Relaxed structures from a DFT study of La on Al's site next to Zn on Al's site in Al2O3 (R-3c)

They can include metastable forms and reference structures, such as a clean host or a free molecule. Learned potentials proposed many of the starting structures, and made any amorphous part.

A periodic cell (Al74LaO114Zn, net moment 1 μB), relaxed in r2SCAN:
190
Lattice="4.7594 10.9914 -4.332 7.1392 -9.6175 -4.332 -11.8986 -1.3739 -4.332" pbc="T T T"
O -0.748 -1.499 -11.912
O 1.535 0.075 -11.932
O -0.922 1.392 -11.903
Al -0.05 -0.01 -11.07
Al -0.006 -2.727 -10.611
Al 2.334 1.298 -10.588
Al -2.393 1.382 -10.578
O 3.164 2.859 -9.862
O -1.675 -5.338 -9.803
O -3.866 -4.114 -9.753
O 0.943 -4.074 -9.783
O -1.669 -2.832 -9.777
O -4.038 -1.259 -9.753
O 5.487 1.276 -9.832
O -3.845 4.118 -9.758
O 3.116 -2.867 -9.738
O 0.716 -1.263 -9.738
O 5.486 -1.284 -9.739
O -1.465 0.008 -9.744
O 3.29 -0.035 -9.695
O -4.037 1.263 -9.743
O 0.717 1.262 -9.74
O -1.662 2.859 -9.738
O 0.854 4.118 -9.74
O -1.676 5.387 -9.737
Al 0.01 -5.384 -8.971
Al -4.784 -5.488 -8.899
Al -2.391 -1.362 -8.908
Al 2.365 -1.4 -8.888
Al 7.14 -1.378 -8.896
Al -0.021 2.74 -8.897
Al 4.766 2.716 -8.871
Al -4.764 2.75 -8.904
Al -2.395 6.869 -8.896
Al -2.451 -4.107 -8.471
Al -4.75 -8.226 -8.422
Al 2.404 -4.138 -8.427
Al -4.768 0.012 -8.41
Al 0.004 -0.001 -8.419
Al 4.739 -0.024 -8.411
Al 9.516 -0.003 -8.42
Al -2.385 4.115 -8.419
Al 2.355 4.16 -8.376
Al -4.776 8.243 -8.418
La -0.022 -8.13 -7.846
O 1.494 -5.545 -7.666
O -0.75 -4.052 -7.747
O -1.111 -9.971 -7.565
O -3.076 -8.331 -7.584
O -5.508 -6.754 -7.578
O -1.023 -6.227 -7.59
O -3.399 -5.434 -7.57
O -5.53 -4.211 -7.567
O 4.045 -4.232 -7.576
O -3.123 -2.627 -7.593
O 1.663 -2.642 -7.581
O 6.405 -2.631 -7.578
O -5.676 -1.379 -7.593
O -0.919 -1.369 -7.578
O 3.839 -1.383 -7.561
O 8.588 -1.373 -7.583
O -3.105 -0.11 -7.586
O 1.651 -0.112 -7.574
O 6.401 -0.102 -7.598
O -5.49 1.498 -7.579
O -0.722 1.487 -7.583
O 4.031 1.482 -7.597
O 8.802 1.477 -7.563
O -3.297 2.746 -7.588
O 1.472 2.749 -7.601
O 6.219 2.728 -7.572
O -5.475 4.029 -7.614
O -0.733 4.007 -7.574
O 4.036 4.006 -7.607
O 8.794 4.01 -7.563
O -7.866 5.608 -7.601
O -3.107 5.587 -7.577
O -5.687 6.87 -7.593
O -0.928 6.868 -7.569
O -3.123 8.068 -7.565
O 1.622 5.613 -7.528
Al 9.519 -2.746 -6.77
Al -4.76 5.499 -6.754
Al -7.152 -6.873 -6.734
Al -2.53 -6.771 -6.665
Al 2.497 -6.8 -6.72
Al -4.767 -2.736 -6.739
Al 0.033 -2.707 -6.703
Al 4.762 -2.746 -6.73
Al -7.14 1.383 -6.661
Al -2.373 1.377 -6.741
Al 2.379 1.374 -6.735
Al 7.146 1.366 -6.73
Al -0.015 5.493 -6.723
Al 4.766 5.496 -6.745
Al -2.372 9.506 -6.709
Al 4.807 -5.481 -6.257
Al -7.133 -1.361 -6.254
Al -2.365 -1.377 -6.264
Al 7.129 -1.368 -6.256
Al -9.525 2.753 -6.273
Al -4.757 2.76 -6.268
Al 0.004 2.751 -6.252
Al -2.388 6.83 -6.251
Al 7.14 6.874 -6.252
Al 2.49 -9.627 -6.248
Al -4.822 -5.458 -6.247
Al 2.396 -1.363 -6.244
Al 4.768 2.745 -6.24
Al 2.37 6.85 -6.244
Zn -0.002 -5.456 -5.984
O 0.999 -7.032 -5.469
O -6.341 0.086 -5.456
O -8.672 1.344 -5.472
O -6.422 2.745 -5.497
O 3.192 -8.146 -5.367
O 5.7 -6.86 -5.407
O 3.131 -5.599 -5.419
O 7.868 -5.592 -5.408
O -8.791 -4.018 -5.408
O -4.065 -3.997 -5.399
O 5.487 -3.999 -5.41
O 0.8 -3.867 -5.387
O -1.45 -2.752 -5.419
O -6.231 -2.741 -5.4
O 3.317 -2.736 -5.404
O -8.805 -1.509 -5.432
O -4.011 -1.502 -5.427
O 5.488 -1.474 -5.416
O 0.743 -1.44 -5.417
O -1.628 0.11 -5.43
O 3.12 0.123 -5.416
O -3.802 1.376 -5.437
O 0.934 1.386 -5.422
O 5.681 1.374 -5.414
O -1.632 2.634 -5.415
O 3.114 2.64 -5.429
O -4.005 4.236 -5.433
O 0.73 4.232 -5.417
O 5.49 4.233 -5.428
O -1.453 5.488 -5.407
O 3.305 5.486 -5.423
O 0.722 6.762 -5.399
O 5.488 6.75 -5.432
O 3.113 8.337 -5.421
O 0.94 9.599 -5.404
O -1.827 -5.603 -5.324
Al 4.807 -8.249 -4.554
Al 2.409 -4.111 -4.56
Al -9.558 -0.039 -4.619
Al -4.698 -0.019 -4.616
Al 0.016 0.017 -4.576
Al 4.764 0.009 -4.562
Al -2.363 4.111 -4.574
Al 2.381 4.118 -4.575
Al 4.763 8.233 -4.586
Al -2.414 -4.087 -4.548
Al 2.405 -6.911 -4.089
Al -4.776 -2.747 -4.087
Al 0.025 -2.74 -4.073
Al 4.748 -2.728 -4.085
Al -2.358 1.356 -4.088
Al 2.395 1.382 -4.081
Al 0.006 5.502 -4.086
Al 4.759 5.484 -4.091
O 1.643 -5.403 -3.291
O -0.92 -4.125 -3.256
O -5.487 -1.248 -3.251
O -3.184 -0.087 -3.272
O -0.713 1.259 -3.251
O 1.637 2.866 -3.272
O 3.829 4.118 -3.26
O 1.647 5.39 -3.264
O 3.837 -4.123 -3.249
O -3.115 -2.87 -3.243
O 1.669 -2.857 -3.226
O -0.695 -1.273 -3.245
O 4.029 -1.254 -3.248
O 1.469 0.009 -3.248
O -5.051 1.254 -3.23
O 4.04 1.269 -3.243
O -3.026 2.879 -3.243
O -0.895 4.137 -3.24
Al -2.328 -1.415 -2.407
Al 2.386 -1.371 -2.402
Al 0.008 2.747 -2.412
Al 0.005 -0.007 -1.929
O 0.917 -1.385 -1.092
O -1.626 -0.128 -1.066
O 0.71 1.486 -1.089

A periodic cell (Al74LaO114Zn, charge -1), relaxed in r2SCAN:
190
Lattice="4.7594 10.9914 -4.332 7.1392 -9.6175 -4.332 -11.8986 -1.3739 -4.332" pbc="T T T"
O -0.751 -1.503 -11.918
O 1.518 0.057 -11.934
O -0.927 1.389 -11.904
Al -0.059 -0.021 -11.07
Al -0.013 -2.743 -10.594
Al 2.325 1.292 -10.589
Al -2.396 1.384 -10.58
O -1.676 -5.327 -9.802
O 0.943 -4.093 -9.778
O -1.686 -2.814 -9.803
O -4.041 -1.253 -9.755
O 5.488 1.273 -9.834
O 3.156 2.839 -9.847
O -3.844 4.119 -9.759
O 0.861 4.108 -9.752
O -3.86 -4.104 -9.749
O 3.116 -2.869 -9.741
O 0.711 -1.268 -9.734
O 5.487 -1.287 -9.742
O -1.47 0.013 -9.748
O 3.289 -0.042 -9.691
O -4.039 1.267 -9.746
O 0.711 1.256 -9.737
O -1.662 2.86 -9.74
O -1.671 5.385 -9.74
Al -4.764 -5.474 -8.899
Al -0.026 -5.387 -8.89
Al -2.389 -1.364 -8.911
Al 2.363 -1.403 -8.886
Al 7.14 -1.378 -8.897
Al -0.018 2.742 -8.901
Al 4.766 2.725 -8.88
Al -4.766 2.751 -8.901
Al -2.394 6.865 -8.899
Al -4.75 -8.227 -8.42
Al -2.38 -4.097 -8.432
Al 2.393 -4.141 -8.43
Al -4.77 0.013 -8.41
Al 0.001 0.004 -8.416
Al 4.738 -0.02 -8.411
Al 9.515 -0.006 -8.422
Al -2.386 4.114 -8.421
Al 2.357 4.153 -8.399
Al -4.779 8.238 -8.417
La -0.002 -8.189 -7.838
O 1.511 -5.55 -7.66
O -0.717 -4.022 -7.721
O -1.136 -10.008 -7.562
O -3.093 -8.359 -7.582
O -5.507 -6.753 -7.579
O -1.05 -6.357 -7.64
O -3.397 -5.427 -7.569
O -5.53 -4.21 -7.567
O 4.047 -4.23 -7.578
O -3.119 -2.618 -7.592
O 1.68 -2.632 -7.581
O 6.405 -2.631 -7.581
O -5.675 -1.385 -7.602
O 3.845 -1.379 -7.561
O 8.581 -1.373 -7.592
O -0.927 -1.335 -7.576
O -3.113 -0.101 -7.588
O 1.651 -0.108 -7.576
O 6.4 -0.101 -7.6
O -5.492 1.499 -7.582
O -0.724 1.496 -7.584
O 4.033 1.483 -7.595
O 8.8 1.475 -7.564
O -3.298 2.748 -7.59
O 1.471 2.749 -7.601
O 6.219 2.729 -7.573
O -5.476 4.027 -7.617
O -0.732 4.011 -7.577
O 4.035 4.005 -7.607
O 8.792 4.012 -7.563
O -7.87 5.607 -7.602
O -3.108 5.583 -7.577
O -5.688 6.865 -7.59
O -0.927 6.867 -7.571
O -3.122 8.058 -7.567
O 1.624 5.607 -7.533
Al 0.017 -2.726 -6.752
Al 4.764 5.496 -6.75
Al -7.15 -6.871 -6.737
Al -2.501 -6.777 -6.701
Al 2.496 -6.799 -6.719
Al -4.76 -2.738 -6.745
Al 4.762 -2.744 -6.732
Al 9.514 -2.738 -6.749
Al -2.377 1.381 -6.742
Al 2.38 1.374 -6.737
Al 7.144 1.366 -6.73
Al -4.768 5.494 -6.747
Al -0.011 5.493 -6.725
Al -2.376 9.497 -6.708
Al -7.139 1.386 -6.647
Al 2.5 -9.622 -6.254
Al -4.808 -5.465 -6.252
Al 4.811 -5.479 -6.255
Al -7.131 -1.364 -6.259
Al -2.358 -1.372 -6.268
Al 7.134 -1.369 -6.253
Al -9.514 2.758 -6.257
Al -4.771 2.762 -6.258
Al 0.005 2.753 -6.255
Al -2.39 6.824 -6.254
Al 2.371 6.846 -6.251
Al 7.137 6.872 -6.258
Al 2.388 -1.369 -6.247
Al 4.766 2.747 -6.245
Zn -0.035 -5.441 -6.083
O 1.001 -7.022 -5.466
O -6.328 0.074 -5.474
O -8.679 1.325 -5.486
O -6.424 2.743 -5.489
O 3.197 -8.149 -5.359
O 5.703 -6.86 -5.405
O 3.139 -5.599 -5.416
O 7.873 -5.594 -5.405
O -8.791 -4.023 -5.409
O -4.064 -3.997 -5.401
O 5.496 -3.997 -5.41
O 0.8 -3.871 -5.388
O -6.231 -2.743 -5.402
O -1.456 -2.741 -5.411
O 3.32 -2.738 -5.405
O -8.807 -1.515 -5.436
O -4.009 -1.502 -5.428
O 5.488 -1.474 -5.419
O 0.74 -1.438 -5.424
O -1.628 0.118 -5.429
O 3.118 0.121 -5.418
O -3.797 1.379 -5.44
O 0.934 1.387 -5.424
O 5.678 1.375 -5.417
O -1.629 2.64 -5.415
O 3.114 2.64 -5.428
O -4 4.235 -5.434
O 0.731 4.233 -5.417
O 5.489 4.233 -5.429
O -1.451 5.487 -5.409
O 3.304 5.484 -5.424
O 5.487 6.75 -5.432
O 0.723 6.761 -5.403
O 3.112 8.335 -5.424
O 0.94 9.599 -5.408
O -1.828 -5.608 -5.332
Al 4.809 -8.25 -4.553
Al -2.406 -4.092 -4.559
Al 2.398 -4.113 -4.568
Al -9.563 -0.041 -4.618
Al -4.692 -0.015 -4.62
Al 0.016 0.014 -4.58
Al 4.763 0.007 -4.566
Al -2.363 4.113 -4.571
Al 2.381 4.118 -4.568
Al 4.761 8.23 -4.579
Al 2.4 -6.909 -4.096
Al -4.773 -2.746 -4.092
Al 0.027 -2.743 -4.1
Al 4.75 -2.733 -4.088
Al -2.358 1.357 -4.086
Al 2.397 1.382 -4.081
Al 0.01 5.503 -4.085
Al 4.756 5.484 -4.087
O 1.646 -5.403 -3.284
O -0.921 -4.124 -3.257
O 3.837 -4.124 -3.251
O 4.029 -1.258 -3.251
O -5.49 -1.245 -3.254
O -3.171 -0.1 -3.277
O -0.711 1.26 -3.252
O 1.636 2.866 -3.276
O 3.828 4.117 -3.259
O 1.648 5.393 -3.261
O -3.117 -2.875 -3.243
O 1.669 -2.857 -3.229
O -0.689 -1.276 -3.247
O 1.47 0.008 -3.25
O -5.011 1.261 -3.229
O 4.042 1.265 -3.249
O -3.015 2.884 -3.239
O -0.889 4.14 -3.238
Al -2.322 -1.423 -2.412
Al 2.385 -1.375 -2.404
Al 0.014 2.748 -2.411
Al 0.006 -0.011 -1.933
O 0.917 -1.39 -1.094
O -1.626 -0.13 -1.068
O 0.706 1.481 -1.093
